Computed values

Crystal; Space group; System; Theory; Result
CsInO2; Pna21; -; r2SCAN+rVV10; "density 5.56 g/cm^3; cohesive energy of the solid 4.00 eV per atom"
K3NbO4; P2/c; gap: G0W0; the Bethe-Salpeter equation (on r2SCAN's bands); "Bethe-Salpeter binding energy Eb of the first singlet exciton 1.662 eV; splitting between the lowest singlet and the lowest bright exciton 77 meV; energy of the first non-dark singlet exciton relative to the lowest singlet 19 meV; first bright exciton's total oscillator strength 0.22 per nm³; polarization-maximized oscillator strength of the lowest bright excitonic transition 0.6 per nm³; exciton singlet–triplet splitting 399.4 meV"
BeCrP2O7; P21; temperature: 600; Boltzmann equation in the hybrid HSE06; "mean ratio of phonon linewidth to phonon frequency at 600 K from the Boltzmann equation with HSE06 force constants 4.30 %; relative weight of the Wigner coherence term in κ_lat at 600 K (BTE with the HSE06 hybrid functional) 32.76 %"
Ca3Zr2Ta2O12; P-1; -; r²SCAN; "electronic dielectric constant 4.46; wavenumber of the lowest optical phonon at the Γ point 57 cm⁻¹; highest zone-centre vibrational frequency including the LO shift 867 cm⁻¹; average frequency of the IR-active modes 111 cm⁻¹; smallest principal static dielectric constant 47.0"